Computed values

Rb3TiSe3 (C2/m, No. 12) by r2SCAN+rVV10 shifted to the HSE06 gap => 589 nm refractive index for polarization 31° off the c-axis 2.13, refractive index at 589 nm for light polarized along b 2.17, principal refractive index at 589 nm (47° from a) 2.35
NaLu(CO3)2 (C2/c) by HSE06 => computed band gap Eg 6.7 eV
Ni15AlGe4 (P4/mmm, No. 123) by r²SCAN => nearest-neighbour bond length d(Ni–Ge) 2.49 Å, Ni–Ni nearest-neighbor distance 2.49 Å, nearest-neighbour bond length d(Ni–Al) 2.50 Å
UAu2Si2 (P4/nmm, No. 129) by r²SCAN => ρ × λ (worst axis) 28.2 ×10⁻¹⁶ Ω m²